{"compound": "β-Si3N4(0001) surface terminated with 6.0 NH2 and 6.0 NH per nm²", "system": "band of the rock of CH3 bonded to N (mixed with the rock of CH3 bonded to C; the higher in wavenumber of 2 such; 2 modes per cell) at the reacting site before the step N-Hf(NH2)(NEtMe)2* + NH3 → N-Hf(NH2)2(NEtMe)* + HNEtMe (earlier: Hf(NEtMe)4 binds at N-H and loses NEtMe as HNEtMe, then NH3 replaces the grafted group's NEtMe with NH2, releasing HNEtMe), cell covering 1.5 square nanometres", "method": "r²SCAN+rVV10", "band composition (share of the assigned motion) [%]": 38}
{"compound": "a shorted capacitor of wurtzite Al0.67Sc0.33N (0001) between Mo(110) electrodes", "system": "8 cation planes thick, ordered alloy with zigzag chains of the rarer cation, bcc Mo strained to fit the film, abrupt single-domain model, with 1/3 N removed and 1/3 O added for each outermost cation at its top interface, polarized away from the top interface", "method": "r²SCAN+rVV10", "remark": "not checked against measurements", "fraction of the bulk out-of-plane polarization retained at the center of the film [%]": 103}
{"compound": "α-GaN", "system": "silicon at the gallium position adjacent to calcium at the gallium position, spin state with total moment 1 μB for defect charge +1 and 0 μB for defect charge 0", "method": "r2SCAN", "remark": "one charge would lose its carrier to a band", "mass-weighted lattice relaxation ΔQ between the +1 and 0 charge states [amu^½ Å]": 0.94, "maximum atomic displacement between charge states +1 and 0 [Å]": 0.08}
{"compound": "the reaction Al(Cp)* → Al* + (Cp)* on Al-terminated D023-ZrAl3(110)", "method": "r²SCAN+rVV10//rev-vdW-DF2", "remark": "the same calculation in rev-vdW-DF2 missed its lab check", "activation barrier relative to the adsorbed reactant [eV]": 0.73, "saddle-point energy with respect to the gaseous reactant [eV]": -1.39}
{"compound": "m-HfO2", "system": "tin at the hafnium position adjacent to aluminum at the hafnium position, charge 0, spin 1/2, about C1 symmetry, nucleus: Sn with 7 O at 2.03 to 2.37 Å, part of the defect, 2.28 Å from the atom with the most spin", "method": "HSE06", "remark": "a lower, rearranged state exists", "Voronoi spin population of the atom [electrons]": -0.005, "integrated s spin density inside the atomic PAW sphere [electrons]": -0.002, "site-projected net spin of p character (PAW sphere) [electrons]": -0.004, "d-projected spin magnetization within the atom's PAW sphere [electrons]": -0.003}
{"compound": "gaseous ZnCl(OAc)", "system": "name: (acetato)chlorozinc", "method": "binary-encounter-Bethe (BEB) theory on G0W0 levels//ωB97X-D3(BJ)", "remark": "not checked against measurements", "E(σ_max) for electron-impact ionization [eV]": 90}
{"compound": "amorphous Y2Si2O7", "system": "reaction Si-O + NH3 → Si-NH2 + H-O of one molecule with one Si-O bond, at one 1.64 Å bond picked as typical, with the attacked Si bonded to 4 O, and the leaving O to 1 Si and 2 Y at angles of 121° and 128° to the bond, in the product", "method": "r²SCAN+rVV10", "remark": "a learned potential made the glass; other bonds change too", "net charge on the attacked Si by Bader partitioning [e]": 3.18, "Bader effective charge of the departing O atom [e]": -1.32, "Bader charge of the nitrogen from the molecule [e]": -1.66, "Bader effective charge of the H atom that undergoes transfer [e]": 0.59}
{"compound": "Mo", "space_group": "Im-3m", "system": "ordered substitutional alloy with Pd occupying 1/16 of the Mo sites, uncharged Mo15Pd ordered cell, symmetry Pm-3m, pulled along [100] under uniaxial stress", "method": "RPBE", "remark": "not checked against measurements; earlier instabilities weren't tested", "ideal tensile strength (first maximum of the true stress) [GPa]": 19.9, "engineering strain at the peak of the tensile stress–strain curve [%]": 11.2, "solute-induced relative change in the host's ideal strength in tension [%]": -27.3}
{"compound": "gaseous SOF3", "system": "name: trifluorooxosulfur", "method": "binary-encounter-Bethe (BEB) theory on G0W0 levels//ωB97X-D3(BJ)", "remark": "this method missed its lab check", "total electron ionization (EI) cross-section maximum [Å²]": 7.49}
{"compound": "an SnS-type monolayer of SnGeSe2 (Ge and Se above, Sn and Se below)", "system": "relaxed from a polar start", "method": "HSE06 on r²SCAN+rVV10 geometries", "remark": "not checked against measurements", "in-plane 2D polarization [pC/m]": 406, "electrostatic potential step ΔV (upper minus lower vacuum) [V]": -0.404, "mean effective charge of a metal cation over its polar off-centre shift [e]": 4.6}
{"compound": "amorphous SiO2 with 1.4 free OH per nm²", "system": "ligand transfer O* + SOBr2 → O-SOBr* + Br*, which hands Br to a top Si atom (originally bonded to 4 O), simulation cell with a 1.45 nm² cross-section parallel to the surface", "method": "ωB97M-V//r²SCAN+rVV10", "remark": "not checked against measurements; one patch of a glass that a learned potential made; the site is in a strained three-membered ring; the surface is metastable, as it has a lower form", "E_ads before reaction (negative = bound) [eV]": -0.94, "ΔE_rxn (separated reactants → product) [eV]": -1.22}
{"compound": "elementary step SiH3Cl* → SiH3* + Cl* on NbSi2(10-12) (Si termination) with N(CH3)2 pre-adsorbed at 3.9 per nm²", "system": "1.53 nm² of surface per periodic cell", "method": "harmonic transition-state theory on rev-vdW-DF2", "remark": "this method missed its lab check on clean surfaces' barriers; the surface itself rearranges; the layer rearranges into a higher form than its reference, and a lower one may exist; only an estimate, as no saddle converged", "log10 of the backward rate constant in site⁻¹ s⁻¹ at 300 °C and unit coverages": 5.1}
{"compound": "clean wz-ZnO(10-10) surface", "system": "ordered monolayer of the carboxylic acid C8H8O2 (R-COOH → RCOO* + H*, R = benzyl, H* on a surface anion), areal density 2.98 nm⁻², 1-molecule supercell", "method": "rev-vdW-DF2", "remark": "this kind of calculation missed its lab check", "SAM thickness (uncoated surface's top atom to molecules' top atom, H atoms excluded) [Å]": 6.1}
{"compound": "a shorted capacitor of polar (Pca21) Hf0.5Zr0.5O2 (001) between W(110) electrodes", "system": "8 cation planes thick, ordered alloy, at +2% biaxial strain, bcc W strained to fit the film, abrupt single-domain model, polarization counted from cubic fluorite", "method": "PBEsol on r²SCAN+rVV10 geometries", "remark": "not checked against measurements", "internal electric field along the film normal (positive along the polarization) [MV/cm]": 3.4}
{"compound": "amorphous Al2O3 film with Mo(110) top and bottom electrodes and 6.2 × 10¹⁴ cm⁻² of extra oxygen", "system": "added B atom (bonded to 1 O at 1.37 Å and 4 Mo at 2.17 to 2.58 Å; 1.2 Å outside the electrode's outer plane) at interstitial B (1.2 Å outside the electrode's outer plane) in a stack", "method": "r2SCAN", "remark": "one small model of the interface; the stack has a lower, rebuilt form; includes a wider rearrangement of the stack; atoms move off their sites", "Bader partial charge q of boron (ground state) [e]": 0.36}
{"compound": "clean hexagonal La2O3(0001)", "system": "surface O atom (bonded to La, and to C of the adsorbate; 1.8 Å above the adsorbate-free surface's top heavy atom) beside intact adsorbed Mo(CO)6, adsorbate coverage of 0.83 per nm²", "method": "r²SCAN ΔSCF on r²SCAN+rVV10 geometries", "remark": "its lab check passed, but had no case like this; the substrate's O line converged slowly; a bond of the surface opens; a little less sure, as it converged slowly", "O 1s core-level shift with respect to the substrate line [eV]": 2.21, "final-state relaxation term in BE(O 1s) − BE(substrate O 1s) [eV]": 0.96}
{"compound": "the reaction Ru(hfac)2(CO)2* → Ru(CF3C(O)CC(CF3)O)(hfac)(CO)2* + H* on Ru(0001) precovered with 3.8 NH per nm²", "system": "1.59 nm² cell, hfac: hexafluoroacetylacetonate", "method": "harmonic transition-state theory on RPBE//rev-vdW-DF2", "remark": "any barrier to entering the layer is left out; may be too fast, as any rise to the separated fragments isn't counted", "log10 of the reactive sticking probability at 300 °C, assuming no blocking by the layer": -33.0}
{"compound": "amorphous In-Zn oxide (In:Zn = 2:1)", "system": "O atom (bonded to 3 In; 2.12 Å from the defect) at interstitial H (charge +1; as a hydroxyl; nearest metals Zn at 2.4 Å, In at 2.6 Å, In at 2.8 Å, In at 2.8 Å and In at 3.4 Å)", "method": "LAK on r²SCAN geometries", "remark": "such values missed their lab check; a learned potential made the glass; includes a lasting rearrangement of the glass", "¹⁷O QCC (C_Q) [MHz]": 2.38}
{"compound": "bilayer α-In2Se3-type Al2Te3 with neither fourfold side at the interface, sliding from AbBcA BaCcB to AbBcA CbAaC stacking", "system": "atomic planes listed from the bottom, A/B/C for anions and a/b/c for cations", "method": "rev-vdW-DF2", "remark": "not checked against measurements", "lattice constant a (taken from the isolated layer and kept fixed) [Å]": 4.094, "change in the electrostatic potential offset (upper vacuum plateau minus lower) [mV]": -113.0, "switchable 2D polarization (half the absolute change in out-of-plane dipole moment per unit area) [pC/m]": 0.500, "2D elastic tensor component C11 of one layer [N/m]": 76.6, "2D elastic tensor component C12 of one layer [N/m]": 26.4}
{"compound": "In-Ga-Zn oxide (amorphous, 2:1:3 metal atomic ratio)", "system": "Zn atom (bonded to 4 O; 3.48 Å from the defect) at an O vacancy (charge +2; the missing O was bonded to 2 In and 2 Zn; nearest metals In at 2.4 Å, In at 2.4 Å, Zn at 2.6 Å, Zn at 3.4 Å and Zn at 3.5 Å)", "method": "HSE06 on r²SCAN geometries", "remark": "such values missed their lab check; a learned potential made the glass", "⁶⁷Zn quadrupole coupling constant (C_Q) [MHz]": 27.7}
{"compound": "In-Ga-Zn oxide (amorphous, 4:2:3 metal atomic ratio)", "system": "O atom (of those within 4 Å) whose 1s level changes most at an O vacancy (charge +2)", "method": "r²SCAN with half a core hole", "remark": "such values missed their lab check; a learned potential made the glass; some sites aren't minima in HSE06; some sites include a lasting rearrangement of the glass", "O K-edge XANES onset-energy shift relative to the defect-free host at the same atom, averaged over the 5 sites coordinated by 2 In, 1 Ga and 1 Zn [eV]": 0.07, "shift of the O K-edge absorption onset relative to the same atom without the defect, mean over the 3 sites bonded to 3 In [eV]": 0.00, "site-averaged O K-edge onset shift ΔE_onset for O bonded to 3 In and 1 Zn (3 sites, relative to the same atom in the defect-free cell) [eV]": -0.46, "24-site average of the O K-edge NEXAFS centroid shift with respect to the same atom in the defect-free cell [eV]": -0.11, "shift in the center of gravity of the O K-edge absorption spectrum relative to the same atom in the defect-free structure, lowest value among 24 sites [eV]": -0.60, "ΔE_centroid (O K-edge XAS, same atom with defect minus without, max over 24 sites) [eV]": 0.43}
{"compound": "m-HfO2(010) between two W(110) contacts (5.6 extra O/nm²)", "system": "W atom (bonded to 10 W at 2.57 to 3.20 Å and 2 Hf at 3.22 to 3.56 Å; 2.0 Å from the defect's centre; in the electrode's outer plane) at an O vacancy (1.9 Å into the monoclinic HfO2(010) from the electrode's outer plane) in a stack", "method": "r2SCAN", "remark": "one small model of the interface", "Bader partial charge q of tungsten (ground state) [e]": -0.23}
{"compound": "Ga-Zn-O in the amorphous phase (Ga:Zn at. ratio 2:1)", "system": "O atom (bonded to 3 Ga; to 3 Ga and 1 Zn without the defect; 2.67 Å from the defect) at an O vacancy (charge +2; the missing O was bonded to 3 Ga; nearest metals Ga at 2.1 Å, Ga at 2.1 Å, Ga at 2.6 Å, Ga at 2.8 Å and Zn at 2.9 Å)", "method": "HSE06 on r²SCAN geometries", "remark": "such values missed their lab check; a learned potential made the glass", "¹⁷O QCC (C_Q) [MHz]": 6.51}
{"compound": "In-Ga-Zn oxide (amorphous, 4:1:1 metal atomic ratio)", "system": "In atom (neighbours O at 2.12, 2.14, 2.15, 2.17 and 2.24 Å; H at 2.07 Å; nearest metal In at 3.18 Å; 2.07 Å from the defect) at an O vacancy holding two H (charge +2; as one H on metal and a hydroxyl; the missing O was bonded to 3 In; nearest metals In at 2.1 Å, In at 2.1 Å, In at 2.2 Å, In at 3.0 Å and In at 3.5 Å)", "method": "HSE06 ΔSCF on r²SCAN geometries", "remark": "not checked against measurements; a learned potential made the glass; the structure isn't a minimum in HSE06; without the cell's charged background, about 0.2 eV higher per unit of positive charge", "In 3d XPS binding energy shift vs. the mean over In atoms in the defect-free film [eV]": 0.26}